Simulation summary

* AgNa2PO4 in I-42m: DFT (PBEsol) lowest optical phonon at the zone centre (negative if imaginary) 58.18 cm⁻¹, mean electronic relative permittivity 2.979, long-wavelength refractive index (mean over directions) 1.726, birefringence (extraordinary less ordinary index) -0.149
* chromium hafnium arsenide (CrHfAs2) in P-3m1, -1% biaxial strain in the (0001) plane: DFT (PBEsol) computed band gap 0.00 eV
* MgY4Ga3 intermetallic in P4/mmm: DFT (PBEsol) bulk modulus 64 GPa
* ordered Zr0.5Ti0.5PtSi in P-4m2: DFT (PBEsol) bulk modulus 173 GPa